formula & symmetry & case & theory & remark & result & experiment \\
\hline
tetragonal ordered Sn₀.₁₂₅Si₀.₈₇₅ & P-4m2, no. 115 & +1.2% biaxial strain parallel to (001) & r2SCAN meta-GGA & - & strain-induced change in total energy 3.113 meV atom⁻¹; avg. in-plane stress (+ = tension) 1.887 GPa & - \\
orthorhombic CuNCO & Cmcm, no. 63 & - & PBEsol+D3(BJ) & doubtful: it includes the strain energy of another functional's geometry & formation energy per atom 0.38 eV/atom & - \\
tetragonal K₂GeCl₆ & I4/m, no. 87 & +1.5% shear, axes [100] and [001] & r2SCAN meta-GGA & without LO-TO splitting & highest Γ-point phonon frequency 315 cm^-1 & - \\
tetragonal BeCN₂ & I-4m2, no. 119 & - & PET-OMat-S (machine-learned potential) & - & volume per atom 9.6 Å³/atom & - \\
Ti3Co2Ag3 & P-62m & - & EAM (force field) & - & C44 42.88 GPa; VRH Poisson's ratio 0.356; longitudinal wave velocity of the polycrystalline aggregate 4.765 km/s; transverse wave speed cT in a polycrystalline solid 2.255 km/s; Debye temperature from elastic constants 298.0 K & - \\
tetragonal FeSi₂ & P4₂/mnm, no. 136 & - & GW (G0W0@HSE06) & - & computed band-gap energy 1.25 eV & FeSi2 (β, Cmce): band gap = 0.85 eV (direct) \\
orthorhombic ordered Ta₀.₅Nb₀.₅P & Pmm2, no. 25 & +0.75% biaxial strain parallel to (010) & PET-OMat-S (machine-learned potential) & - & volume per atom 16.2 Å³/atom & - \\
cubic AuGeSb & P2₁3, no. 198 & cell parameters taken from AuSnSb & r2SCAN meta-GGA & without LO-TO splitting & highest Γ-point phonon frequency 169 cm^-1 & - \\
anticotunnite Li₂O & - & uniaxial [100] strain of +0.8% & r2SCAN meta-GGA & doubtful: the cell may not be fully relaxed & strain-induced change in total energy -0.006 meV atom⁻¹ & - \\
orthorhombic TlIn₄I₄Br & Immm, no. 71 & - & DFT (PBEsol) & doubtful & CBM effective mass 0.24 m_e & - \\
Sc2Te2S & C2/c & - & r2SCAN meta-GGA & - & maximum phonon frequency at Γ (simulation cell) 296.2 cm^-1; ΔE_mix vs. C2/c Sc₂S₃ and C2/c Sc₂Te₃ 66.17 meV atom⁻¹ & - \\
LuSb2O4Cl & P4/mmm & - & MACE-MPA-0 (machine-learned potential) & - & C44 28.32 GPa; VRH Poisson's ratio 0.268; longitudinal wave velocity of the polycrystalline aggregate 4.552 km/s; transverse wave speed cT in a polycrystalline solid 2.562 km/s; Debye temperature from elastic constants 342.4 K & - \\